First-principles data

Formula  Case  Functional  Result
Hf in place of one Al atom 5.5 Å below the Al-terminated γ-TiAl(110) surface  indices of the four-atom cell  rev-vdW-DF2  Hf z-coordinate relative to the top atoms of the clean slab (positive towards vacuum) -5.49 Å; displacement Δr of Hf from its nominal lattice site 0.05 Å; shortest d(Hf–Ti) 2.83 Å; shortest d(Hf–Al) 2.86 Å; net Bader charge of Hf -0.10 e; maximum host-atom displacement 0.11 Å
one magnesium atom on an unsupported 1T-phase TiS2 monolayer with one sulfur vacancy on the upper side  at the transition state for passing through  r²SCAN+rVV10  sheet deformation energy 3.55 eV